Calculated properties

amorphous Zr2Al2O7, one Kr atom, at one cell's bottleneck, centred 1.01 Å from the nearest atom of the undisturbed glass, closest contact Kr to O 2.64 Å by r2SCAN+rVV10 (remark: not checked against measurements; a learned potential made the glass; bonds of the glass change; the gas only turns or shifts at the saddle; the barrier is only a lower bound for its path; a lower path may be missing) => barrier to permeation (highest point of the easiest path through the glass, relative to the free gas) 6.51 eV, barrier to diffusion (highest point of the easiest path through the glass, relative to the lowest site) 4.70 eV, zero-point correction to the barrier to permeation 0.02 eV
a-Hf2Si2O5N2, one triplet O2 molecule by r2SCAN+rVV10 (remark: not checked against measurements; a learned potential made the glass; the search can miss sites where the gas takes an electron or reacts; for the intact gas, which may also react with the glass; may be too low, as a cell with no path isn't counted; in some cells what the saddle joins is unconfirmed, or the gas is partly an ion, which semilocal DFT favours, or some of the gas's spin passes to the glass, or the top is approximate, as no saddle converged) => barrier to permeation (highest point of the easiest path through the glass, relative to the free gas, median over 4 cells) 2.32 eV, barrier to permeation with zero-point energy (highest point of the easiest path through the glass, relative to the free gas, median over 4 cells) 2.38 eV, barrier to diffusion (highest point of the easiest path through the glass, relative to the lowest site, median over 4 cells) 2.54 eV, barrier to diffusion with zero-point energy (highest point of the easiest path through the glass, relative to the lowest site, median over 4 cells) 2.56 eV
a-HfAl2O5, one Ar atom, at one cell's bottleneck, in a ring of 4 Al, 1 Hf and 5 O atoms, centred 1.84 Å from the nearest atom of the undisturbed glass, closest contact Ar to O 2.38 Å by rev-vdW-DF2 on r2SCAN+rVV10 geometries (remark: not checked against measurements; a learned potential made the glass) => barrier to permeation (highest point of the easiest path through the glass, relative to the free gas) 4.83 eV
a-Y2Si2O7, one Kr atom, at one cell's bottleneck, in a ring of 2 Y, 3 Si and 5 O atoms, centred 1.69 Å from the nearest atom of the undisturbed glass, closest contact Kr to O 2.53 Å by rev-vdW-DF2 on r2SCAN+rVV10 geometries (remark: not checked against measurements; a learned potential made the glass; bonds of the glass change) => barrier to permeation (highest point of the easiest path through the glass, relative to the free gas) 3.89 eV, barrier to diffusion (highest point of the easiest path through the glass, relative to the lowest site) 3.01 eV
Si-rich a-SiN:H with 13 at.% H (Si52N56H16 model), one He atom, at one cell's bottleneck, in a ring of 5 Si and 5 N atoms, centred 1.08 Å from the nearest atom of the undisturbed glass, closest contact He to H 1.72 Å by r2SCAN+rVV10 (remark: not checked against measurements; the glass is a bond-switching model) => barrier to permeation (highest point of the easiest path through the glass, relative to the free gas) 1.70 eV, barrier to diffusion (highest point of the easiest path through the glass, relative to the lowest site) 1.70 eV, zero-point correction to the barrier to permeation 0.08 eV
amorphous La2Si2O7, one Kr atom, at one cell's bottleneck, in a ring of 5 La and 5 O atoms, centred 1.63 Å from the nearest atom of the undisturbed glass, closest contact Kr to O 2.67 Å by r2SCAN on r2SCAN+rVV10 geometries (remark: not checked against measurements; a learned potential made the glass; bonds of the glass change; a lower path may be missing; the top is approximate, as no saddle converged) => barrier to permeation (highest point of the easiest path through the glass, relative to the free gas) 3.76 eV, barrier to diffusion (highest point of the easiest path through the glass, relative to the lowest site) 3.43 eV
amorphous As2Se3, one CO molecule, at one cell's bottleneck, centred 2.17 Å from the nearest atom of the undisturbed glass, closest contact C to Se 3.07 Å by rev-vdW-DF2 on r2SCAN+rVV10 geometries (remark: not checked against measurements; a learned potential made the glass) => barrier to permeation (highest point of the easiest path through the glass, relative to the free gas) 0.42 eV, barrier to diffusion (highest point of the easiest path through the glass, relative to the lowest site) 0.64 eV